Mg on Al's site at the intrinsic stacking fault on (111) in AlN in F-43m (charge -1) was studied in HSE06 on r2SCAN geometries (VASP) (remark: not checked against measurements; uncertain by about 0.02 eV from the potential step across the fault), where its dopant segregation energy at the site closest to the fault plane, taken from the side of the polar fault with the lower dopant energy, negative values meaning segregation is favored equals 0.257 eV and its dopant segregation energy at the most favorable site near the fault, taken from the side of the polar fault with the lower dopant energy, negative values meaning segregation is favored equals -0.022 eV. Ge on Hf's site at the I2 stacking fault on (0001) in Hf in P63/mmc was studied in PBEsol on r2SCAN geometries (remark: not checked against measurements), where its segregation energy at the site closest to the fault plane (negative = bound) equals -0.384 eV. Within DFT-r2SCAN, Fe on Zr's site at the coherent twin boundary through the cations on (111) in ZrN in Fm-3m (remark: not checked against measurements; the reference site may not be converged) is found to have a segregation energy at the site closest to the fault plane (negative = bound) of 0.509 eV, a segregation energy at the lowest-energy site near the fault (negative = bound) of 0.077 eV and a Δγ per 1% of sites (dilute random solution estimate) of 9.2 mJ/m².